First-principles data

formula, symmetry, system, functional, remark, result
orthorhombic Al₂Co₄InMn, Pmmm, -, mBEEF, -, electronic DOS in a window of about ±0.2 eV centered on the Fermi energy 0.480 states/eV per atom; spin polarization P close to the Fermi level 26.89 %; largest atomic spin magnetic moment 3.321 μ_B
rhombohedral CMoNTi, R3m, -, WC, -, electronic DOS in a window of about ±0.2 eV centered on the Fermi energy 0.391 states/eV per atom; mean magnitude of the group velocity on the Fermi surface 5.243 10⁵ m/s
monoclinic Al₅Co₂Ni₂Pt, C2/m, on the lattice of Ir2Co2PtAl5, GGA-PBEsol, -, electronic DOS in a window of about ±0.2 eV centered on the Fermi energy 0.564 states/eV per atom; spin polarization P close to the Fermi level -0.02 %; largest atomic spin magnetic moment 0.312 μ_B
CoAgCu2Al6, P3m1, -, HSE03+SOC, -, electronic DOS in a window of about ±0.2 eV centered on the Fermi energy 0.160 states/eV per atom
La3Ni2Ge2, Immm, -, HSE, -, electronic DOS in a window of about ±0.2 eV centered on the Fermi energy 0.506 states/eV per atom
tetragonal CaCoGe, P4/nmm, -, WC, -, electronic DOS in a window of about ±0.2 eV centered on the Fermi energy 0.801 states/eV per atom
tetragonal CuMg₂Ru, P4/mmm, +1% biaxial strain in the (110) plane, r2SCAN-L, -, electronic DOS in a window of about ±0.2 eV centered on the Fermi energy 0.460 states/eV per atom; mean magnitude of the group velocity on the Fermi surface 4.440 10⁵ m/s; strain energy per atom 1.589 meV/atom; mean in-plane stress σ_∥ (positive = tensile) 1.729 GPa
tetragonal FeGe₂MnY, I-4m2, -, HISS, -, electronic DOS in a window of about ±0.2 eV centered on the Fermi energy 0.327 states/eV per atom; spin polarization P close to the Fermi level -22.69 %; largest atomic spin magnetic moment 3.774 μ_B
W, Pm-3n, -2% uniaxial strain along [111], GGA-PBEsol, "doubtful: the average over energy may be far from the value at the Fermi level itself, and can even change the other way", electronic DOS in a window of about ±0.2 eV centered on the Fermi energy 0.373 states/eV per atom
orthorhombic B₂CrV, Amm2, -, revTPSS, -, electronic DOS in a window of about ±0.2 eV centered on the Fermi energy 0.549 states/eV per atom; mean magnitude of the group velocity on the Fermi surface 3.512 10⁵ m/s
monoclinic Bi₃Sb₂Se₂, C2/m, on the lattice of Bi3Sb2Te2, DFT-LDA, -, electronic DOS in a window of about ±0.2 eV centered on the Fermi energy 0.382 states/eV per atom
hexagonal MoP, -, +2.4% shear strain between [11-20] and [0001], v2-sregTM, -, electronic DOS in a window of about ±0.2 eV centered on the Fermi energy 0.401 states/eV per atom; mean magnitude of the group velocity on the Fermi surface 6.037 10⁵ m/s
HfPd2Se6, C2/m, -1% biaxial strain in the (010) plane, rVV10, -, electronic DOS in a window of about ±0.2 eV centered on the Fermi energy 0.238 states/eV per atom; strain energy per atom 1.108 meV/atom; mean in-plane stress σ_∥ (positive = tensile) -0.711 GPa
orthorhombic AgS₂Te, Pmn2₁, at 1 GPa, TASK, -, electronic DOS in a window of about ±0.2 eV centered on the Fermi energy 0.163 states/eV per atom
tetragonal CdCo₂GaIr₂Ti₂, P-4m2, -, OFR2, -, electronic DOS in a window of about ±0.2 eV centered on the Fermi energy 0.401 states/eV per atom
tetragonal CrMnPt₆, P4/mmm, -2% biaxial strain in the (110) plane, GGA-PBEsol, -, electronic DOS in a window of about ±0.2 eV centered on the Fermi energy 1.063 states/eV per atom; spin polarization P close to the Fermi level 50.42 %; largest atomic spin magnetic moment 3.673 μ_B; mean in-plane stress σ_∥ (positive = tensile) -8.306 GPa
tetragonal Ni₅Pd, P4/mmm, -, r2SCAN+SOC, -, electronic DOS in a window of about ±0.2 eV centered on the Fermi energy 1.331 states/eV per atom; largest atomic spin magnetic moment 0.775 μ_B; largest single-atom μ_orb (magnitude) 0.055 μ_B
monoclinic C₄HfMoNb₂, C2/m, -, DFT-LDA, -, electronic DOS in a window of about ±0.2 eV centered on the Fermi energy 0.407 states/eV per atom
tetragonal FeNd₂O₆Rh, P4/mmm, -, GGA-PBEsol, -, electronic DOS in a window of about ±0.2 eV centered on the Fermi energy 1.861 states/eV per atom; spin polarization P close to the Fermi level 65.81 %; largest atomic spin magnetic moment 3.038 μ_B
rhombohedral Ir₂MnSn₄, R-3m, -, HSE, not the ground state; doubtful: it relaxed to a cell whose proportions differ from the given one's by over 8%, electronic DOS in a window of about ±0.2 eV centered on the Fermi energy 0.214 states/eV per atom; spin polarization P close to the Fermi level -26.89 %; largest atomic spin magnetic moment 4.359 μ_B
Eu3HgSTe3, R3m, +1% biaxial strain in the (11-20) plane, r²SCAN, -, electronic DOS in a window of about ±0.2 eV centered on the Fermi energy 1.718 states/eV per atom; spin polarization P close to the Fermi level 96.86 %; largest atomic spin magnetic moment 6.882 μ_B; strain energy per atom 0.829 meV/atom; mean in-plane stress σ_∥ (positive = tensile) 0.468 GPa
SrVSb2, R-3m, on the lattice of SrZrSb2, rVV10, -, electronic DOS in a window of about ±0.2 eV centered on the Fermi energy 1.112 states/eV per atom; mean magnitude of the group velocity on the Fermi surface 2.020 10⁵ m/s; spin polarization P close to the Fermi level 69.62 %; largest atomic spin magnetic moment 1.721 μ_B
VTiTaB3, Imm2, -, r²SCAN, -, electronic DOS in a window of about ±0.2 eV centered on the Fermi energy 0.259 states/eV per atom
V6WFe, Amm2, "+1% biaxial strain in the (001) plane, other dimensions held", GGA-PBEsol, -, electronic DOS in a window of about ±0.2 eV centered on the Fermi energy 1.089 states/eV per atom; strain energy per atom 3.864 meV/atom; mean in-plane stress σ_∥ (positive = tensile) 4.641 GPa